## InGaZnO4 (amorphous, low density, 5.53 g/cm³), O atom (bonded to 2 In and 1 Ga at 1.89 to 2.16 Å), defect-free quenched configuration #7
LAK on r²SCAN geometries results
remark: such values missed their lab check; a learned potential made the glass
quadrupole coupling C_Q of ¹⁷O: 5.13 MHz